At the PET-OMAD, anharmonic (SCPH), static frequency at 300 K, on a structure that the potential relaxed and DFT didn't level, Ag2HgGeSe3S [Cm] (temperature: 300) shows a static frequency of the lowest-lying zone-centre optic mode at 300 K by SCPH with a machine-learning interatomic potential of 21 cm-1.